DFT results

With PBEsol, we obtain for Sr2CN2F2 (P-3m1) a calculated smallest direct gap of 3.775 eV. Calculations on ScAg5O9 (P1) (far pair) with HSE06 yield a calculated max. energy gap near EF of 1.680 eV, a calculated E_LUMO − E_HOMO of 1.680 eV and a pair interaction energy E_int (negative values indicate attraction) of -0.164 eV.